VSi2O6 in C2/c; spin-polarised G0W0@HSE06 (with r2SCAN+U's spin-orbit coupling added); conduction-band-edge exchange splitting ΔEex (G₀W₀/HSE06 + SOC): 0.60 eV; G0W0(HSE06) quasiparticle gap including SOC: 3.52 eV; E(lowest empty d) − E_CBM (G₀W₀/HSE06 + SOC): 0.00 eV
hexagonal CoO; spin-polarised G0W0@HSE06 (with r2SCAN+U's spin-orbit coupling added); conduction-band-edge exchange splitting ΔEex (G₀W₀/HSE06 + SOC): 0.00 eV; G0W0(HSE06) quasiparticle gap including SOC: 2.56 eV; E(lowest empty d) − E_CBM (G₀W₀/HSE06 + SOC): 1.71 eV
Mg₃VO₄ in P2/c; spin-polarised G0W0@HSE06 (with PBEsol+U's spin-orbit coupling added); conduction-band-edge exchange splitting ΔEex (G₀W₀/HSE06 + SOC): 0.00 eV; G0W0(HSE06) quasiparticle gap including SOC: 4.26 eV; E(lowest empty d) − E_CBM (G₀W₀/HSE06 + SOC): 1.72 eV
NaFeTi3O8 in Cm; spin-polarised G0W0@HSE06 (with r2SCAN+U's spin-orbit coupling added); conduction-band-edge exchange splitting ΔEex (G₀W₀/HSE06 + SOC): 0.00 eV; G0W0(HSE06) quasiparticle gap including SOC: 4.46 eV; E(lowest empty d) − E_CBM (G₀W₀/HSE06 + SOC): 0.00 eV
Cs₂Cu₃NiF₁₀ in P1̄; spin-polarised G0W0@HSE06 (with r2SCAN+U's spin-orbit coupling added); conduction-band-edge exchange splitting ΔEex (G₀W₀/HSE06 + SOC): 1.70 eV; G0W0(HSE06) quasiparticle gap including SOC: 6.30 eV; E(lowest empty d) − E_CBM (G₀W₀/HSE06 + SOC): 0.00 eV
K3V3O8 in P-3m1; spin-polarised G0W0@HSE06 (with r2SCAN+U's spin-orbit coupling added); conduction-band-edge exchange splitting ΔEex (G₀W₀/HSE06 + SOC): 0.00 eV; G0W0(HSE06) quasiparticle gap including SOC: 3.37 eV; E(lowest empty d) − E_CBM (G₀W₀/HSE06 + SOC): 0.00 eV
MgFeTi₄O₁₀ in Amm2; spin-polarised G0W0@HSE06 (with r2SCAN+U's spin-orbit coupling added); conduction-band-edge exchange splitting ΔEex (G₀W₀/HSE06 + SOC): 0.00 eV; G0W0(HSE06) quasiparticle gap including SOC: 1.82 eV; E(lowest empty d) − E_CBM (G₀W₀/HSE06 + SOC): 0.00 eV
CuMnVO₄ in Cmcm; spin-polarised G0W0@HSE06 (with r2SCAN+U's spin-orbit coupling added); conduction-band-edge exchange splitting ΔEex (G₀W₀/HSE06 + SOC): 0.00 eV; G0W0(HSE06) quasiparticle gap including SOC: 2.46 eV; E(lowest empty d) − E_CBM (G₀W₀/HSE06 + SOC): 0.00 eV
SrCu₂O₃ in Cmmm; spin-polarised G0W0@HSE06 (with r2SCAN+U's spin-orbit coupling added); conduction-band-edge exchange splitting ΔEex (G₀W₀/HSE06 + SOC): 0.00 eV; G0W0(HSE06) quasiparticle gap including SOC: 3.89 eV; E(lowest empty d) − E_CBM (G₀W₀/HSE06 + SOC): 0.00 eV
O'3-NaNiO2 in C2/m; spin-polarised G0W0@HSE06 (with r2SCAN+U's spin-orbit coupling added); conduction-band-edge exchange splitting ΔEex (G₀W₀/HSE06 + SOC): 0.00 eV; G0W0(HSE06) quasiparticle gap including SOC: 2.76 eV; E(lowest empty d) − E_CBM (G₀W₀/HSE06 + SOC): 0.00 eV
Li₂VF₅ in C2/c; spin-polarised G0W0@HSE06 (with r2SCAN+U's spin-orbit coupling added); conduction-band-edge exchange splitting ΔEex (G₀W₀/HSE06 + SOC): 0.00 eV; G0W0(HSE06) quasiparticle gap including SOC: 6.49 eV; E(lowest empty d) − E_CBM (G₀W₀/HSE06 + SOC): 0.00 eV